Simulation summary

CdHgSe2 in P3m1, (11-20) surface, 8.7 Å film by GGA-PBE => theoretical Eg 1.24 eV
Al1 As1 In2 P2(11-20) slab in P3m1, 6.2 Å film by HSE06@PBE => theoretical Eg 1.31 eV
α-quartz germanium oxide(0001) slab in P3_121, 5.7 Å film by GGA-PBEsol => theoretical Eg 2.10 eV; vs measured: bulk GeO2 (hexagonal, quartz type, P3121): band gap = 6.6 eV
In2AlN3, (100) film, about 10 Å thick (on the ordered crystal's own axes), with Sb for the outermost In by HSE06@PBE => theoretical Eg 2.66 eV